DFT results

PBE0-D3(BJ)/SMD//B3LYP-D4 gives the aqueous cleavage of the Si-Ge bond of SiH2-Ge on an edge of a ten-atom cage cut from silicon and capped with H, as on a (100) face, with Si elsewhere (a cluster model of SiGe) by OH⁻ (direct mechanism with no adduct intermediate, 3 additional explicit waters, etchant concentration 1 mol/L) (remark: this method missed its lab check; ωB97M-V's barriers for Ge and SiGe are far above those from measured etch rates) a Gibbs free energy barrier at 25 °C (largest rise from the reactants or any preceding minimum) of 52.0 kJ/mol and a log10 of the reaction rate per bond in 1/s from the Eyring equation at 25 °C with 1 M etchant of 3.7.
ωB97M-V/SMD//B3LYP-D4 predicts that aqueous acid attack by H3O⁺ on cluster-modeled Ta2O5 (TaO(OH)2-OTaO(OH)2) with hydrolytic Ta-O bond rupture (hydrolytic pathway, 1 M etchant, 3 added explicit waters) (remark: this method missed its lab check; the metal has fewer neighbors than in many solids, so may react far more easily than its film; the metal may hold too few waters; ωB97M-V's barriers on metals are below measured ones; forms with a further bridge, which can be much lower, were left out) has a Gibbs free energy barrier at 25 °C (largest rise from the reactants or any preceding minimum) of 67.7 kJ/mol and a log10 of the reaction rate per bond in 1/s from the Eyring equation at 25 °C with 1 M etchant of 0.9.
ωB97M-V/C-PCM//B3LYP-D4 predicts that Si–N acid hydrolysis with H3O⁺(aq) at SiF2-NH in cyclo-SiF2NH(SiH2NH)3 (Si3N4 cluster model) (associative pathway, 3 additional explicit waters, etchant concentration 1 mol/L) (remark: this method missed its lab check; ωB97M-V's Si-N barriers are far below those from measured etch rates) has a Gibbs free energy barrier at 25 °C (largest rise from the reactants or any preceding minimum) of 48.1 kJ/mol and a log10 of the reaction rate per bond in 1/s from the Eyring equation at 25 °C with 1 M etchant of 4.4.
r2SCAN-D4/SMD//B3LYP-D4 predicts that the breaking of the In-P bond in a cluster model of InP, In(OH)2(H2O)-PH2, on reaction with OH⁻ in the aqueous phase (hydrolytic pathway, 1 M etchant, 6 added explicit waters) (remark: this method missed its lab check; the metal has fewer neighbors than in many solids, so may react far more easily than its film; the metal may hold too few waters; ωB97M-V's barriers on metals are below measured ones) has a Gibbs free energy barrier at 25 °C (largest rise from the reactants or any preceding minimum) of 97.8 kJ/mol and a log10 of the reaction rate per bond in 1/s from the Eyring equation at 25 °C with 1 M etchant of -4.3.